ordered HfS0.75Se1.25 in Cm, atomically thin sheet, 1 layer by PBE+D3(BJ) -> cleaving energy 0.4 J/m²